Formula  Space group  System  Functional  Remark  Result
CrWHf2N2  P4mm  -  DFT-PBE  -  ΔH_f -1.14 eV per atom
VCuRbN2  P-4m2  lattice parameters set to KCuVN2 values  DFT (LDA)  -  density of states within about 0.2 eV of the Fermi energy 0.478 states/eV per atom; largest local magnetic moment (spin contribution) 0.001 μ_B; spin polarization near the Fermi level -1.18 %
Cu2InGaO4  P-3m1  -  DFT-PBE  -  isotropic shear modulus μ (Hill approximation) 41.71 GPa; modulus of elasticity (Hill average) 113.1 GPa; C11 170.6 GPa; C12 78.73 GPa; C13 95.54 GPa
Sc2BiAlO6  P-6m2  -  SCAN  -  cell volume per atom 12.9 Å³ per atom
Zn5Sn3Se7Te  Pm  -  DFT (LDA)  doubtful: it includes the strain energy of another functional's geometry  ΔH_f -0.32 eV per atom
MgSnS2  P4/nmm  at 6 GPa  r²SCAN+rVV10  -  harmonic average of the effective mass of holes over crystal directions 0.654 m_0
NbWS4  -  sheet  PET-MAD-S 1.6 (machine-learned potential)  -  ΔH_f -1.07 eV per atom
WVO5  Pmn21  -  BLYP  -  net magnetic moment μ 0.13 μB per atom
zinc-blende Sn0.5Ge0.5  -  -  WC  -  bulk modulus B_0 52 GPa
Ni21C6Sb2  Fm-3m  -  DFT-PBE  -  net magnetic moment μ 0.00 μB per atom
ordered Sn0.5GeSi1.5N4  Pm  -  optB88-vdW  -  electron band mass 0.37 m_0
Ta2CS  R-3m  -3.6% biaxial strain in (10-10), no Poisson relaxation  DFT-PBEsol  without LO-TO splitting  highest Γ-point phonon frequency 792 1/cm